According to RPBE+D4, intragranular diffusion of Cl in bulk Cu (remark: the same calculation in r2SCAN missed its lab check) has a migration energy of the substitutional chlorine–copper vacancy complex of 1.14 eV. At the r2SCAN on HSE06 geometries level, Cr on Sn's site in rutile SnO2 [P42/mnm] (charge 0, spin 1, about D2h symmetry, nucleus: Sn with 6 O at 2.05 to 2.11 Å, 3.68 Å from the atom with the most spin, mean of 4 alike) (remark: the isotropic part lacks core polarization) shows an a_iso(¹¹⁹Sn) of -44.1 MHz and an anisotropic ¹¹⁹Sn hyperfine coupling constant b (A∥ = a + 2b) of -2.12 MHz. At the r2SCAN with HSE06 band edges level, Cd_W in tungsten trioxide [P2₁/c] (chemical potentials referenced to the elemental phases) (remark: not checked against measurements) shows a formation energy with the Fermi level at midgap of 10.27 eV and a lowest-formation-energy charge state at midgap of 0.00 e. According to rev-vdW-DF2, an adsorbed Y monomer on Ru(0001) with a complete H adlayer occupying the threefold fcc sites (remark: the same calculation in r2SCAN+rVV10 missed its lab check on metal adatoms; the adatom is metastable, as it's lower once it enters or rearranges the surface) has an E_b of the adatom relative to the free atom (negative = bound) of -4.821 eV. At the RPBE on r2SCAN geometries level, an Be atom inserted into amorphous NbN (geometry-optimized from the largest cavities, site average) (remark: not checked against measurements; a learned potential made the glass; the glass settled further at some sites) shows a solution energy referenced to bulk Be of -0.15 eV. At the r2SCAN+rVV10 level, the etch step (*N)(*O)2SiF + HCl(g) → (*N)(*O)SiClF + *OH (HCl breaking the Si-O back bond) on amorphous Si2N2O with 1.7 NH2, 3.4 OH and 3.4 NH per nm² (at the Si that starts bonded to F at 1.59, O at 1.62, O at 1.62 and N at 1.70 Å, whose 1.62 Å bond breaks, 1.18 nm² cell) (remark: its edge-sharing tetrahedra may be unusually reactive; one patch of a glass that a learned potential made; one site of one small amorphous model; the surface is metastable, as it has a lower form) shows a zero-point energy correction to the reaction energy relative to the separated reactants of 0.12 eV. According to HSE06+D3(BJ)//r2SCAN+rVV10, a single Ag adatom on bare Si(100), with buckled dimers (p(2×2)) (remark: the same calculation in r2SCAN+rVV10 missed its lab check on metal adatoms; D3's coefficients switch near this geometry) has an E_b of the adatom relative to the free atom (negative = bound) of -2.548 eV. At the r2SCAN+rVV10 level, the band of the O-H stretch of OH bonded to Si (3 modes per cell) at the reacting site before the step O-H* + SiMe3(NMe2) → O-SiMe3* + HNMe2 on Si₀.₅Ge₀.₅(100) with OH bonded to each dimer's Si and H bonded to its Ge, alternating from side to side along the dimer row (A_cell = 1.2 nm²) (remark: one random arrangement of the alloy) shows a d_avg of the bonds involved in the stretching mode of 0.962 Å and a bond-projected interatomic force constant in Cartesian coordinates of 49.6 eV/Å². According to r2SCAN on HSE06 geometries, the Mn_Ga-Hᵢ complex in gallium nitride (charge 0, spin 5/2, about C3v symmetry, nucleus: Ga with 4 N at 1.93 to 2.00 Å, 2.73 Å from the atom with the most spin, mean of 3 alike) has a ⁶⁹Ga quadrupole coupling constant of 11.4 MHz and an atomic spin population (Voronoi partitioning) of 0.006 electrons. At the harmonic transition-state theory on r2SCAN+rVV10//rev-vdW-DF2 level, the reaction Ir(C2H4)2(Cp)* → Ir(cyclo[CCHCHCHCH])(C2H4)2* + H* on Ir(111) precovered with 1.9 (Cp) per nm² (lateral cell area: 1.61 nm²) (remark: the same calculation in rev-vdW-DF2 missed its lab check on clean surfaces' barriers; the layer has a lower arrangement that the search missed; the barrier may be too high, as the path starts above the reactants' lowest state; any barrier to entering the layer is left out; may be too fast, as any rise to the separated fragments isn't counted) shows a log10(reaction probability per collision from the gas) at 300 °C, site blocking by the layer ignored of 0.0. According to DFT-r2SCAN, silicon carbide [F-43m] ([110] compression with full transverse and shear relaxation) has a compressive Cauchy stress at a compressive strain of 12% of 82.0 GPa. According to harmonic transition-state theory on rev-vdW-DF2, the reaction Al(hfac)(CH3)2* → Al(hfac)(CH3)* + CH3* on Al/Cu-terminated θ-CuAl2(101) (hfac: hexafluoroacetylacetonate) (remark: this method missed its lab check on barriers; the barrier may be far too high, as the top wasn't joined to the reactant; no saddle, as the path falls straight to the products) has a lg(k_fwd/s⁻¹) at 200 °C of 3.5, a lg(k_fwd/s⁻¹) at 300 °C of 5.0, a lg(k_fwd/s⁻¹) at 400 °C of 6.1, a log10 of the site-normalized backward rate constant in s⁻¹ at unit coverages, 300 °C of 0.9 and a log10 of the reactive uptake coefficient per gas-surface collision at T = 300 °C of -0.3.